With LDA on r²SCAN+rVV10 geometries, we obtain for the 180° domain wall on (100) in polar orthorhombic (Pca21) Zr0.75Hf0.25O2 (with the tetragonal pattern reversed and the polar layers in register, cations ordered with one Hf in each 12-atom cell) (remark: not checked against measurements) a DW energy of 229.1 mJ/m² and a barrier for the whole wall to move one step with oxygen crossing the cation plane of 60.1 mJ/m².

Calculations on the 180° domain wall on (100) in polar orthorhombic (Pca21) ZrO2 (with the tetragonal pattern kept and the polar layers in register, at -2% biaxial strain across the polar axis) with DFT (PBEsol) (remark: not checked against measurements) yield a DW energy of 219 mJ/m², a coherent domain-wall motion barrier per step, with O kept in its cation tetrahedron of 57.0 mJ/m² and a difference in polarization between the two sides of the wall, O staying in its cation tetrahedron of 122.0 μC cm⁻².

Calculations on the 180° domain wall on the (10-10) plane in wurtzite Al0.741Mg0.130Ti0.130N (zigzag inversion domain boundary (IDB*), single random configuration of 216 sites) with PBEsol on r²SCAN+rVV10 geometries (remark: not checked against measurements) yield a DW energy of 181 mJ/m² and a mean ΔE_DW,mig (flat wall, single step) of 340 mJ/m².

Calculations on the 180° domain wall on the (11-20) plane in wurtzite Al0.250In0.750N (armchair polarity-inversion boundary, single sample of random alloy occupancy over 240 sites) with r²SCAN+rVV10 (remark: not checked against measurements) yield a DW energy of 281 mJ/m² and a mean ΔE_DW,mig (flat wall, single step) of 269 mJ/m².

Calculations on the 180° domain wall on (10-10) in wurtzite BN (the zigzag inversion boundary IDB*, at -4% biaxial strain across the polar axis) with HSE06 on r²SCAN+rVV10 geometries (remark: not checked against measurements) yield a DW energy of 983.4 mJ/m².

Calculations on the 180° polarization domain wall with (110) as its wall plane in ferroelectric tetragonal PbTiO3 (with a and b clamped to SrTiO3) with r²SCAN+rVV10 (remark: not checked against measurements) yield a DW energy of 163.5 mJ/m², an areal energy barrier for rigid domain-wall motion by one step of 60.6 mJ/m², a critical electric field for barrier-free rigid-wall translation at 0 K of 2.4 MV/cm, a polarisation difference between the two domains separated by the wall of 180.6 μC cm⁻², a normal expansion at the domain wall, δ_⊥ of 0 pm and a largest Bloch-like polar displacement in the wall of 0.100 Å.

Calculations on the 180° polarization domain wall on the (110) plane of orthorhombic Hf0.5Zr0.5O2 (space group No. 29, Pca2_1) (with the tetragonal pattern reversed and the polar layers in register, cations ordered in planes that alternate along b) with DFT (r2SCAN) (remark: not checked against measurements) yield a DW energy of 177.2 mJ/m², a barrier for the whole wall to move one step with oxygen crossing the cation plane of 58.6 mJ/m² and a ΔP across the wall, with O crossing the cation plane of 136.9 μC cm⁻².

Calculations on the 180° domain wall on (10-10) in wurtzite MgSe (the zigzag inversion boundary IDB*, at -3% biaxial strain across the polar axis) with DFT (r2SCAN) (remark: not checked against measurements) yield a DW energy of 95.8 mJ/m², an areal energy barrier for rigid domain-wall motion by one step of 240.9 mJ/m² and a polarisation difference between the two domains separated by the wall of 111.4 μC cm⁻².

With DFT (r2SCAN), we obtain for the 180° domain wall on the (10-10) plane in wurtzite ZnS (zigzag 180° wall with IDB* atomic structure, +2% biaxial strain ⊥ P_s) (remark: not checked against measurements) a DW energy of 130.3 mJ/m², an areal energy barrier for rigid domain-wall motion by one step of 213.6 mJ/m² and a polarisation difference between the two domains separated by the wall of 121.1 μC cm⁻².

Calculations on the 180° domain wall on (10-10) in wurtzite Al0.833Lu0.167N (the zigzag inversion boundary IDB*, one random arrangement of 216 sites) with HSE06 on r²SCAN+rVV10 geometries (remark: not checked against measurements) yield a DW energy of 195 mJ/m² and a mean ΔE_DW,mig (flat wall, single step) of 489 mJ/m².

Calculations on the 180° domain wall on the (11-20) plane in wurtzite Al0.500Mg0.250Hf0.250N (armchair polarity-inversion boundary, single sample of random alloy occupancy over 240 sites) with HSE06 on r²SCAN+rVV10 geometries (remark: not checked against measurements) yield a DW energy of 199 mJ/m² and a mean ΔE_DW,mig (flat wall, single step) of 108 mJ/m².

With r²SCAN+rVV10, we obtain for LiNbO3 (space group R3c), 180° domain boundary on (10-10) (X-wall, -3% biaxial strain in the basal plane) (remark: not checked against measurements; the cell's two walls differ) a DW energy of 216.1 mJ/m², an areal energy barrier for rigid domain-wall motion by one step of 40.6 mJ/m² and a critical electric field for barrier-free rigid-wall translation at 0 K of 6.9 MV/cm.

With DFT (PBEsol), we obtain for the 180° domain wall on the (10-10) plane in wurtzite CuI (zigzag 180° wall with IDB* atomic structure, +3% biaxial strain ⊥ P_s) (remark: not checked against measurements) a DW energy of 37.7 mJ/m², an areal energy barrier for rigid domain-wall motion by one step of 119.2 mJ/m² and a polarisation difference between the two domains separated by the wall of 50.2 μC cm⁻².

With DFT (PBEsol), we obtain for the 180° domain wall on the (11-20) plane in wurtzite CdS (armchair IDB, +3% biaxial strain in the c-plane) (remark: not checked against measurements) a DW energy of 91.9 mJ/m², an areal energy barrier for rigid domain-wall motion by one step of 73.5 mJ/m² and a polarisation difference between the two domains separated by the wall of 96.1 μC cm⁻².

With HSE06 on r²SCAN+rVV10 geometries, we obtain for the 180° domain wall on the (11-20) plane in wurtzite MgS (armchair IDB, -3% biaxial strain in the c-plane) (remark: not checked against measurements) a DW energy of 114 mJ/m² and an areal energy barrier for rigid domain-wall motion by one step of 139.8 mJ/m².

Calculations on the 180° domain wall on (010) in polar orthorhombic (Pca21) HfO2 (with the tetragonal pattern kept and the polar layers shifted by half a cell, strained across the polar axis by 0% along a and -1.5% along b) with DFT (PBEsol) (remark: not checked against measurements) yield a DW energy of 413.1 mJ/m², a coherent domain-wall motion barrier per step, with O kept in its cation tetrahedron of 88.9 mJ/m² and a difference in polarization between the two sides of the wall, O staying in its cation tetrahedron of 113.5 μC cm⁻².

With LDA on r²SCAN+rVV10 geometries, we obtain for the 180° domain wall on (31-40) in wurtzite AlN (an IDB* with a kink every 3½ cells, whose step moves those kinks, at +4% biaxial strain across the polar axis) (remark: not checked against measurements) a DW energy of 233.9 mJ/m² and an areal energy barrier for rigid domain-wall motion by one step of 85.9 mJ/m².

Calculations on the 180° domain wall on the (10-10) plane in wurtzite Zn0.833Cd0.167O (zigzag inversion domain boundary (IDB*), single random configuration of 216 sites) with r²SCAN on r²SCAN+rVV10 geometries (remark: not checked against measurements) yield a DW energy of 149 mJ/m² and a mean ΔE_DW,mig (flat wall, single step) of 232 mJ/m².

Calculations on the 180° domain wall on the (21-30) plane in wurtzite CuBr (IDB* with kinks 2.5 u.c. apart, migration step = shift of the existing kinks) with LDA on r²SCAN+rVV10 geometries (remark: not checked against measurements; the cell's two walls may interact) yield a DW energy of 18.2 mJ/m² and an areal energy barrier for rigid domain-wall motion by one step of 56.6 mJ/m².

Calculations on the 180° domain wall on the (11-20) plane in wurtzite LiI (armchair-type inversion domain boundary (IDB)) with r²SCAN+rVV10 (remark: not checked against measurements) yield a DW energy of 32.7 mJ/m², an areal energy barrier for rigid domain-wall motion by one step of 31.9 mJ/m², a critical electric field for barrier-free rigid-wall translation at 0 K of 11 MV/cm and a polarisation difference between the two domains separated by the wall of 44.7 μC cm⁻².

With DFT (r2SCAN), we obtain for the 180° domain wall on the (21-30) plane in wurtzite SiC (IDB* structure, kink-kink separation 2.5 cells, kink-mediated wall motion using the existing kinks, ε_biax = +2% (⊥ polar axis)) (remark: not checked against measurements) a DW energy of 471.6 mJ/m², an areal energy barrier for rigid domain-wall motion by one step of 352.1 mJ/m² and a polarisation difference between the two domains separated by the wall of 366.5 μC cm⁻².

Calculations on the 180° domain wall on (10-10) in wurtzite Al0.583Y0.417N (the zigzag inversion boundary IDB*, one random arrangement of 216 sites) with r²SCAN on r²SCAN+rVV10 geometries (remark: not checked against measurements; the walls aren't all flat) yield a DW energy of 91 mJ/m² and a mean ΔE_DW,mig (flat wall, single step) of 250 mJ/m².

With DFT (r2SCAN), we obtain for the 180° domain wall on the (11-20) plane in wurtzite AgI (armchair-type inversion domain boundary (IDB)) (remark: not checked against measurements) a DW energy of 26.4 mJ/m², an areal energy barrier for rigid domain-wall motion by one step of 33.4 mJ/m² and a polarisation difference between the two domains separated by the wall of 42.5 μC cm⁻².

With PBEsol on r²SCAN+rVV10 geometries, we obtain for the 180° domain wall on the (11-20) plane in wurtzite Al0.708Sc0.292N (armchair polarity-inversion boundary, single sample of random alloy occupancy over 240 sites) (remark: not checked against measurements) a DW energy of 216 mJ/m² and a mean ΔE_DW,mig (flat wall, single step) of 160 mJ/m².